Calculations on a neutral Ge vacancy (site 3 of 3) in Ti5Pt3Ni2Ge5 [C2] (30-atom cell, from the pure elements) with PET-OMat-S (machine-learned potential) yield a formation enthalpy of 3.77 eV.

With GGA-PBEsol, we obtain for the neutral selenium vacancy (site 2 of 3) in Hg2Cd2SSe3 [P3m1] (relative to the pure elements, supercell of 32 atoms) a formation enthalpy of 1.91 eV.

Calculations on the neutral palladium vacancy (site 1 of 2) in Ba2Pd6SnSb (barium palladium tin antimonide) [C2/m] (relative to the pure elements, supercell of 30 atoms) with MACE-MPA-0 (machine-learned potential) yield a formation enthalpy of 0.74 eV.

Calculations on the neutral hafnium vacancy in HfSeH2 [R-3m] (relative to the pure elements, supercell of 32 atoms) with r²SCAN+rVV10 yield a formation enthalpy of 6.42 eV.

Calculations on neutral interstitial hafnium in Hf4SSe7 [Pm] (relative to the pure elements, supercell of 24 atoms) with rVV10 (remark: doubtful) yield a formation enthalpy of -0.75 eV.

Calculations on a neutral scandium-on-indium antisite defect in Sc4In2AlN7 (scandium indium aluminum nitride) [C2/m] (relative to the pure elements, supercell of 42 atoms) with SG4 yield a formation enthalpy of -4.48 eV.

With GGA-PBEsol, we obtain for a neutral As vacancy (site 5 of 5) in In5GaAs5Sb [Cm] (36-atom cell, from the pure elements) (remark: doubtful) a formation enthalpy of 2.25 eV.

Calculations on a neutral tungsten-on-titanium antisite defect (site 2 of 4) in WTi8CrC10 (tungsten titanium chromium carbide) [C2/m] (relative to the pure elements, supercell of 40 atoms) with optB88-vdW (remark: doubtful: it includes the strain energy of another functional's geometry) yield a formation enthalpy of 1.30 eV.

With HSE06, we obtain for neutral interstitial hydrogen in intermetallic Ag7Al [P-1] (24-atom supercell, Ag-rich conditions) (remark: doubtful: it includes the strain energy of another functional's geometry) a formation enthalpy of 0.82 eV.

Calculations on a neutral magnesium-on-calcium antisite defect in intermetallic CaMgIn [P31m] (relative to the pure elements, supercell of 27 atoms) with HSE06 (remark: doubtful: it includes the strain energy of another functional's geometry) yield a formation enthalpy of 0.81 eV.

With PET-OMAD-S (machine-learned potential), we obtain for the neutral nitrogen vacancy (site 2 of 4) in Zr5Ti3N8 (zirconium titanium nitride) [Cmm2] (relative to the pure elements, supercell of 32 atoms) a formation enthalpy of 2.91 eV.

Calculations on the neutral nitrogen vacancy (6-fold site) in TaZr5C2N4 [P-6m2] (relative to the pure elements, supercell of 48 atoms) with GGA-PBEsol yield a formation enthalpy of 3.19 eV.